1. Mg14Ge17N32 (space group P1, no. 1): r2SCAN magnetic moment per atom 0.0 Bohr magnetons per atom
2. Ac2MoO6 (space group I4_1/acd, no. 142), (116) facet: r2SCAN ionization energy 5.8 eV